alpha-aluminum oxide, Zr_Al center, charge -1, spin 1, about C3 symmetry, nucleus: Al with 6 O at 1.84 to 1.97 Å, 4.76 Å from the atom with the most spin, mean of 3 alike; r²SCAN on HSE06 geometries (remark: the isotropic part lacks core polarization); a_iso(²⁷Al): 3.27 MHz; axial part b of the aluminum-27 hyperfine interaction (A∥ = A_iso + 2b): 0.26 MHz